1. PbFCl-type BaClF: r2SCAN maximum phonon frequency 337 cm^-1, frequency of the uppermost LO branch as q → 0 337 cm^-1, phonon band center 155 cm^-1, Debye temp. (from avg. phonon frequency) 298 K, width of the largest phonon bandgap 0 cm^-1, E_ZPE 28.9 meV atom⁻¹
2. Dy2SnS5 (Pbam, No. 55): r2SCAN volume per atom 20.8 Å³ per atom
3. InTeBr (P2_1/c, No. 14): r2SCAN+rVV10 constant-volume specific heat (Cv, 298 K) 0.226 J/(g K)
4. BaSrZnS3 (Pnma, No. 62): r2SCAN+rVV10 vibrational free energy at 50 K 31 meV atom⁻¹, vibrational free energy at 100 K 27 meV atom⁻¹, vibrational free energy at 200 K 7 meV atom⁻¹, vibrational free energy at 298 K -23 meV atom⁻¹, vibrational free energy at 600 K -159 meV atom⁻¹, vibrational free energy at 1000 K -398 meV atom⁻¹